First-principles data

Compound & Space group & Method & Lattice parameter a [Å] & b lattice parameter [Å] & c-axis length [Å] \\
\hline
Ti2CoCu3Al2 & Pm, No. 6 & r²SCAN & 5.673 & 3.222 & 5.855 \\